Calculated properties

Formula & Space group & Case & Method & MLIP adsorption energy of C (MLIP-relaxed structure, no DFT relaxation) [eV] & E_ads of CH3 (MLIP energy and geometry, no DFT relaxation) [eV] & MLIP adsorption energy of C relative to that of CH3 (MLIP-relaxed structure, no DFT relaxation) [eV] \\
\hline
YRh2Ge2 & I4/mmm & (001) surface plane & learned potential, on a structure that it relaxed and DFT didn't & 3.01 & 0.42 & 2.59 \\